First-principles data

* Ti2Co [No. 140], (100) surface, 5.8 Å thick layer: r2SCAN+rVV10 density of states within about 0.2 eV of the Fermi energy 1.516 states/eV per atom
* Zr2AuC [No. 63]: PBEsol density of states within about 0.2 eV of the Fermi energy 0.624 states/eV per atom
* TaWS2Se2 [No. 8], 2D sheet, layer number N = 1: LDA density of states within about 0.2 eV of the Fermi energy 0.513 states/eV per atom
* MgZrPtAg [No. 216], (110) surface, 9.3 Å thick layer: HSE06 density of states within about 0.2 eV of the Fermi energy 0.489 states/eV per atom
* Mg6ZnIn2 [No. 189]: PBEsol density of states within about 0.2 eV of the Fermi energy 0.449 states/eV per atom
* Mn3Ge [No. 194], (10-11) surface, 9.0 Å thick layer: r²SCAN density of states within about 0.2 eV of the Fermi energy 0.722 states/eV per atom, spin polarisation near the Fermi level -38.06 %, largest local spin magnetic moment μ_spin 4.087 μ_B
* CoPt3Cu3 [R3m], (11-20) surface, 6.6 Å film: PBEsol density of states within about 0.2 eV of the Fermi energy 1.169 states/eV per atom, spin polarisation near the Fermi level -21.06 %, largest local spin magnetic moment μ_spin 1.837 μ_B
* Ta4Rh5 [No. 139], (100) surface, 12.6 Å thick layer: r2SCAN+SOC density of states within about 0.2 eV of the Fermi energy 0.759 states/eV per atom
* Pt3SeTe5 [No. 157], (10-10) surface, 18.1 Å thick layer: PBEsol density of states within about 0.2 eV of the Fermi energy 0.374 states/eV per atom
* Pb2HfRuO6 [No. 87]: r²SCAN density of states within about 0.2 eV of the Fermi energy 0.293 states/eV per atom, spin polarisation near the Fermi level -100 %, largest local spin magnetic moment μ_spin 1.236 μ_B
* In3Te [P4/mmm], (110) surface, 11.1 Å film: r2SCAN+SOC (remark: doubtful) density of states within about 0.2 eV of the Fermi energy 0.333 states/eV per atom
* Pt3Cu [R-3m], (11-20) surface, 4.1 Å film: optPBE-vdW density of states within about 0.2 eV of the Fermi energy 2.041 states/eV per atom
* Sn2AsTe [No. 166], (11-20) surface, 8.4 Å thick layer: WC density of states within about 0.2 eV of the Fermi energy 0.348 states/eV per atom
* BaSrPt2Ga2 [No. 164], (11-20) surface, 4.4 Å thick layer: optB88-vdW (remark: doubtful) density of states within about 0.2 eV of the Fermi energy 0.437 states/eV per atom
* PdPtGe [No. 186], (10-10) surface, 7.1 Å thick layer: PBEsol density of states within about 0.2 eV of the Fermi energy 0.556 states/eV per atom
* Ni2CuAl2 [R3m], (11-20) surface, 8.0 Å film: LDA density of states within about 0.2 eV of the Fermi energy 0.575 states/eV per atom
* Ca2ZnGa6 [C2/m], (110) surface, 10.1 Å film: HISS density of states within about 0.2 eV of the Fermi energy 0.280 states/eV per atom
* W3Mo2Ni [Amm2], (010) surface, 4.8 Å film: HSE06 density of states within about 0.2 eV of the Fermi energy 0.754 states/eV per atom
* Co5Ga4Al [No. 123], (110) surface, 4.0 Å thick layer: HSE06 density of states within about 0.2 eV of the Fermi energy 0.234 states/eV per atom, spin polarisation near the Fermi level 19.72 %, largest local spin magnetic moment μ_spin 1.753 μ_B
* ZrNbGa [No. 139]: LDA density of states within about 0.2 eV of the Fermi energy 0.847 states/eV per atom
* Ir7Rh3 [No. 12]: LDA density of states within about 0.2 eV of the Fermi energy 1.032 states/eV per atom
* La2Cu2O5 [No. 55], (010) surface, 15.6 Å thick layer: LDA density of states within about 0.2 eV of the Fermi energy 0.316 states/eV per atom
* TaNb3Mo [No. 2], (100) surface, 10.3 Å thick layer: optPBE-vdW density of states within about 0.2 eV of the Fermi energy 1.073 states/eV per atom
* YGeS [No. 139], (100) surface, 7.5 Å thick layer: HSE06 density of states within about 0.2 eV of the Fermi energy 0.300 states/eV per atom
* NbGa [No. 141], (001) surface, 14.8 Å thick layer: PBEsol density of states within about 0.2 eV of the Fermi energy 0.628 states/eV per atom
* Au3SnBi3, thin film exposing the (10-11) face, film thickness ~14 Å, plane indexed on the ordered lattice, Pb replacing the outermost Bi atoms: PBEsol density of states within about 0.2 eV of the Fermi energy 0.419 states/eV per atom
* Hf4GeC2Bi [P-6m2]: r²SCAN density of states within about 0.2 eV of the Fermi energy 0.404 states/eV per atom
* MgLaNi2Ga2 [P-3m1]: vdW-DF-C09 density of states within about 0.2 eV of the Fermi energy 0.623 states/eV per atom
* WPtNi [No. 107], (100) surface, 5.4 Å thick layer: r²SCAN density of states within about 0.2 eV of the Fermi energy 1.030 states/eV per atom
* PtNi3 [No. 166], (11-20) surface, 3.9 Å thick layer: r²SCAN density of states within about 0.2 eV of the Fermi energy 1.171 states/eV per atom, spin polarisation near the Fermi level -71.88 %, largest local spin magnetic moment μ_spin 0.951 μ_B
* Sc4Rh2NiGa [No. 166], (10-10) surface, 6.5 Å thick layer: HSE06 density of states within about 0.2 eV of the Fermi energy 0.504 states/eV per atom
* TiNb4C4 [No. 87], (001) surface, 8.9 Å thick layer: r²SCAN (remark: doubtful) density of states within about 0.2 eV of the Fermi energy 0.330 states/eV per atom